When the gas-phase DI channel e⁻ + IrCl(CO) → 2e⁻ + Ir(CO)⁺ + Cl is calculated with B2GP-PLYP-D3(BJ)//ωB97X-D3(BJ) (remark: not checked against measurements), the thermochemical threshold energy at 0 K is 12.02 eV.

We ran r2SCAN-D4/SMD//B3LYP-D4 with no outer waters and a literature proton hydration energy on the formation of the [MoO₂(HPO₄)(OH)(H₂O)₂]⁻ anion by H⁺ release from aqueous [MoO₂(H₂PO₄)(OH)(H₂O)₂] (ligand, in any protonation state: phosphate) (remark: the same calculation in ωB97M-V/SMD missed its lab check; the method's mean absolute error on like measurements is 4.0 log units) and found that its pKa at 25 °C is -1.7.

We ran ωB97X-D3(BJ) on the gas-phase protolysis RuCp2 + N2H4 → Ru(NH2NH)Cp + CpH and found that its Ru-N distance (new bond in the first product) is 1.89 Å, its Ru-N Mayer bond order (new bond in the first product) is 1.05, its Hirshfeld charge on the Ru in the first product is 0.26 e, its H-C distance (new bond in the second product) is 1.11 Å and its H-C Mayer bond order (new bond in the second product) is 0.92.

When Cl replacing Si at the (131) twin boundary in C54-phase TiSi₂ (boundary solute density of one atom per 0.73 nm², a, b and c assigned from shortest to longest axis) is calculated with RPBE (remark: not checked against measurements), the Rice-Wang change in the work of separation per solute atom (negative if embrittling) (solute left where the cleavage finds it) is -2.91 eV.

When the reaction O-H* + Si(nPr)(OMe)3 → O-Si(nPr)(OMe)2* + MeOH (Si(nPr)(OMe)3 = trimethoxy(propyl)silane) on hydroxylated m-ZrO₂(1̄11) surface (4.5 bridging OH/nm²) (at a gas pressure of 10 Pa, in a 1.33 nm² simulation cell) is calculated with transition-state theory on ωB97M-V//r2SCAN+rVV10 (remark: r2SCAN+rVV10 missed its lab check on sticking probabilities; includes a rearrangement of the surface), the log10 of the net rate per site in s⁻¹, ignoring competing reactions (150 °C) is 4.3, the log10 of the net rate per site in s⁻¹, ignoring competing reactions (250 °C) is 4.3, the log10 of the net rate per site in s⁻¹, ignoring competing reactions (350 °C) is 4.2 and the log10 of the net rate per site in s⁻¹, ignoring competing reactions (450 °C) is 4.2.

When Si incorporated on an interfacial Sc lattice site in a commensurate Al₃Sc(111)/Ti(0001) heterostructure (1 solute per 0.87 nm², 1:4 surface unit cell match, twist angle 0°, Ti strain -1.6% and -1.6%) is calculated with PBEsol (remark: the same calculation in r2SCAN missed its lab check; an idealized interface, with no sites tried inside the Ti; the conductor would break within itself first), the Rice-Wang change in the work of separation per solute atom (negative if embrittling) (solute on the Ti fracture surface) is 0.93 eV.

We ran optB88-vdW//rev-vdW-DF2 on the reaction Ni(Cp)* → Ni* + (Cp)* on Ni-terminated δ-Ni2Si(100) (axes b < a < c) (remark: the same calculation in rev-vdW-DF2 missed its lab check; the saddle has no imaginary mode on a rigid slab) and found that its activation barrier from the adsorbed reactant is 0.58 eV.

When Sb on Zn's site in ZnInGaO4 (space group R3m) (ordered model, charge +3, no free-carrier scattering, averaged over directions) is calculated with r2SCAN + T-matrix and Boltzmann transport (remark: this method missed its lab check on dopants that give free carriers; the defect's scattering is probably a little low; the real, disordered material conducts heat much less well), the threshold defect concentration (lowering the lattice thermal conductivity at 300 K by 10%) is 2.2e+19 cm⁻³ and the threshold defect concentration (lowering the lattice thermal conductivity at 300 K by 50%) is 4.6e+20 cm⁻³.

We ran optB88-vdW//rev-vdW-DF2 on SiIOH(a) → SiOH(a) + I(a) on the (110) face of CsCl-prototype RuSi terminated by both Ru and Si (remark: not checked against measurements) and found that its reaction energy (each species adsorbed separately) is -0.32 eV.

We ran ωB97M-V//r2SCAN+rVV10 on the reaction OH* + aniline → NHPh* + H2O on β-Si₃N₄(0001) surface terminated with 6.0 OH nm⁻² and 6.0 NH nm⁻² (A = 1.50 nm² per cell) (remark: r2SCAN+rVV10 missed its lab check on barriers; the slab has a lower form) and found that its activation barrier (from the adsorbed state) is 2.62 eV and its transition-state energy (relative to the separated reactants) is 1.82 eV.

We ran r2SCAN + T-matrix and Boltzmann transport on S on As's site in cubic BAs (space group F-43m) (charge +1, no free-carrier scattering, 1e20 defects/cm³) (remark: this method missed its lab check on dopants that give free carriers) and found that its mean phonon-defect scattering rate from the mass change alone (1.5 THz) is 0.070 ns⁻¹, its mean phonon-defect scattering rate from the mass change alone (2 THz) is 0.22 ns⁻¹, its mean phonon-defect scattering rate from the mass change alone (3 THz) is 1.2 ns⁻¹, its mean phonon-defect scattering rate from the mass change alone (4 THz) is 4.4 ns⁻¹, its mean phonon-defect scattering rate from the mass change alone (6 THz) is 31 ns⁻¹ and its mean phonon-defect scattering rate from the mass change alone (8 THz) is 49 ns⁻¹.

When an isolated pair of neutral Cl and La atoms (lowest electronic state found, head-on collision, by centre-of-mass energy) is calculated with scalar-relativistic MP2 (remark: not checked against measurements), the distance of closest approach (at 1000 eV) is 0.590 Å and the distance of closest approach (at 3000 eV) is 0.4024 Å.